U2O3Cl4 in C2/m
functional: r2SCAN+rVV10
density: 5.42 g/cm³
energy above competing phases: 2 meV/atom
cohesive energy: 5.59 eV/atom

AgCdGaSe3 in C2221
functional: r²SCAN
density: 5.58 g/cm³
energy above competing phases: 6 meV/atom
cohesive energy: 3.00 eV/atom

matlockite-type lead fluoride iodide
functional: vdW-DF-cx
density: 7.53 g/cm³

Mn3NiAgO8 in R-3m, No. 166
functional: r2SCAN+U
density: 4.80 g/cm³
energy above competing phases: 45 meV/atom
states at Fermi level: 0.13 per eV per atom

ZnPrLi4Sb3 in R3m, No. 160
functional: r2SCAN+rVV10
density: 4.89 g/cm³

NbBi2Br2 in I4/mmm, No. 139
functional: GGA-PBE
density: 5.62 g/cm³
cohesive energy: 3.35 eV/atom

C49 hafnium digermanide
functional: r²SCAN
density: 10.08 g/cm³
energy above competing phases: -20 meV/atom
cohesive energy: 5.19 eV/atom
states at Fermi level: 0.27 per eV per atom

Ti4C3N in Pm-3m, No. 221
functional: r²SCAN
density: 5.04 g/cm³
energy above competing phases: -17 meV/atom
cohesive energy: 7.05 eV/atom
states at Fermi level: 0.21 per eV per atom

BaMgSiSe4 in Ama2
functional: r2SCAN+rVV10
density: 4.17 g/cm³
energy above competing phases: 10 meV/atom
cohesive energy: 4.20 eV/atom

Mg2GeTeBr4 in P-3m1
functional: r2SCAN+rVV10
density: 4.32 g/cm³
energy above competing phases: 9 meV/atom
cohesive energy: 3.31 eV/atom

CrFeRb2S4 in Fddd, No. 70
functional: r²SCAN
density: 3.09 g/cm³
energy above competing phases: 6 meV/atom
cohesive energy: 3.81 eV/atom

W2NaO6 in P-4m2, No. 115
functional: r²SCAN
density: 5.95 g/cm³
energy above competing phases: 153 meV/atom
cohesive energy: 5.97 eV/atom
states at Fermi level: 0.13 per eV per atom

SrBeB2C in Pnma
functional: r²SCAN
density: 3.97 g/cm³
energy above competing phases: 112 meV/atom
cohesive energy: 5.37 eV/atom

CuLi2GeO4 in I-42m, No. 121
functional: r²SCAN
density: 4.20 g/cm³
energy above competing phases: 63 meV/atom
cohesive energy: 4.52 eV/atom

Si4HBr in P2/m, No. 10
functional: r2SCAN+D4
density: 2.44 g/cm³

GaPdLiF6 in P-31c, No. 163
functional: r²SCAN
density: 4.83 g/cm³
energy above competing phases: -7 meV/atom
cohesive energy: 4.02 eV/atom

CoAcO3 in Pm-3m, No. 221
functional: r2SCAN+U
density: 9.18 g/cm³
states at Fermi level: 0.105 per eV per atom

NH4VHCl2 in Cmcm
functional: r2SCAN+rVV10
density: 2.21 g/cm³
cohesive energy: 3.43 eV/atom

PtZrP in P63/mmc, No. 194
functional: r²SCAN
density: 10.25 g/cm³
energy above competing phases: 99 meV/atom
cohesive energy: 6.10 eV/atom
states at Fermi level: 0.48 per eV per atom

Cu3GeO5 in P-1
functional: r²SCAN
density: 6.10 g/cm³
energy above competing phases: 129 meV/atom
cohesive energy: 4.29 eV/atom
states at Fermi level: 0.04 per eV per atom

Ho5Tl3 in Cmmm
functional: r²SCAN
density: 10.64 g/cm³
energy above competing phases: 110 meV/atom
states at Fermi level: 0.70 per eV per atom

YCdO2Cl in P3m1
functional: r2SCAN+U
density: 5.26 g/cm³
energy above competing phases: 91 meV/atom

gadolinium oxide fluoride (GdOF) in Pnma, No. 62
functional: r²SCAN
density: 8.26 g/cm³
energy above competing phases: 37 meV/atom
cohesive energy: 6.65 eV/atom
lab value: GdOF (phase not stated): density = 7.67 g/cm³

Rb4CsCl5 in C2/m, No. 12
functional: r2SCAN+rVV10
density: 2.70 g/cm³
energy above competing phases: 65 meV/atom
cohesive energy: 3.29 eV/atom

TiMn2 in P63/mmc, no spin
functional: r²SCAN
density: 7.06 g/cm³
cohesive energy: 3.70 eV/atom
states at Fermi level: 1.20 per eV per atom

VMn2K2S4 in Ibam, No. 72
functional: r2SCAN+rVV10
density: 3.03 g/cm³
cohesive energy: 4.13 eV/atom

NaOH in Pbcm
functional: r2SCAN+rVV10
density: 2.38 g/cm³
energy above competing phases: -143 meV/atom
cohesive energy: 3.58 eV/atom
lab value: NaOH (Cmcm): density = 2.03 g/cm³, cohesive energy = 999.75 kJ/mol (298 K)

Zr7Ge2As2Te6 in R-3m, No. 166
functional: GGA-PBE
density: 6.35 g/cm³
energy above competing phases: 25 meV/atom
cohesive energy: 5.12 eV/atom
states at Fermi level: 0.36 per eV per atom

NiRb3F6 in C2/m, No. 12
functional: r2SCAN+U
density: 4.17 g/cm³
energy above competing phases: -2 meV/atom

HgAg2F12 in R-3, No. 148
functional: GGA-PBE
density: 4.17 g/cm³
energy above competing phases: 11 meV/atom
cohesive energy: 2.12 eV/atom

Al4RbCs3Cl16 in P-4, No. 81
functional: r²SCAN
density: 2.41 g/cm³
energy above competing phases: 21 meV/atom
cohesive energy: 3.64 eV/atom

Pb5Sr3 in Cmcm, No. 63, spin-unpolarized
functional: GGA-PBE
density: 7.81 g/cm³
cohesive energy: 2.89 eV/atom
states at Fermi level: 0.46 per eV per atom